DFT results

When the aqueous [Pd(OH)₃(H₂O)₃]⁺ ion (octahedral, S = 0) is calculated with B3LYP-D4/C-PCM with no outer waters, the highest harmonic wavenumber is 3768 cm-1. We ran B3LYP-D4/C-PCM with no outer waters on aqueous [Cr(NH3)(H2O)5]³⁺ (octahedral, quartet) and found that its highest harmonic wavenumber is 3787 cm-1. When aqueous [RuO(NH3)(H2O)4]²⁺ (octahedral, triplet) is calculated with B3LYP-D4/C-PCM with no outer waters, the highest harmonic wavenumber is 3801 cm-1. When the [Ni(C₆H₆NO₆)(H₂O)₂]⁻ anion in water (octahedral, triplet, ligand bound by 1 amine N and 3 carboxyl O; ligand, in any protonation state: nitrilotriacetate) is calculated with B3LYP-D4/C-PCM with no outer waters, the highest harmonic wavenumber is 3834 cm-1. We ran B3LYP-D4/C-PCM with no outer waters on the [CeF₄(H₂O)₂]⁻ anion in water (distorted octahedral, S = 1/2) and found that its highest harmonic wavenumber is 3818 cm-1. We ran B3LYP-D4/C-PCM with no outer waters on aqueous [Co(C2H3O2)(H2O)5]⁺ (octahedral, quartet, ligand bound by 1 carboxyl O; ligand, in any protonation state: acetate) and found that its highest harmonic wavenumber is 3828 cm-1. When the aqueous [Ca(C₆H₄O₂)(H₂O)₆] complex (capped octahedral, singlet, ligand bound by 1 phenolic O; ligand, in any protonation state: catecholate) is calculated with B3LYP-D4/C-PCM with no outer waters, the highest harmonic wavenumber is 3850 cm-1. We ran B3LYP-D4/C-PCM with no outer waters on [Sn(C₂H₄O₇P₂)(H₂O)₂]²⁻ in aqueous solution (distorted seesaw, singlet, ligand bound by 2 phosphoryl O, protonated at alcohol O; ligand, in any protonation state: 1-hydroxyethane-1,1-diphosphonate) and found that its highest harmonic wavenumber is 3798 cm-1. We ran B3LYP-D4/C-PCM with no outer waters on aqueous [Ga(NH3)(OH)(H2O)4]²⁺ (octahedral, singlet) and found that its highest harmonic wavenumber is 3818 cm-1. We ran B3LYP-D4/C-PCM with no outer waters on the aqueous [Co(H₂P₂O₇)(H₂O)₄] complex (octahedral, quartet, ligand bound by 2 phosphoryl O, protonated at phosphoryl O ×2; ligand, in any protonation state: pyrophosphate) and found that its highest harmonic wavenumber is 3827 cm-1. We ran B3LYP-D4/C-PCM with no outer waters on aqueous C2HO4⁻ (singlet, protonated at carboxyl O; ligand, in any protonation state: oxalate) and found that its highest harmonic wavenumber is 3506 cm-1. We ran B3LYP-D4/C-PCM with no outer waters on the [Ge(HO₂)(OH)₄]⁻ anion in water (trigonal bipyramidal, singlet, ligand bound by 1 O, protonated at O; ligand, in any protonation state: peroxide) and found that its highest harmonic wavenumber is 3809 cm-1.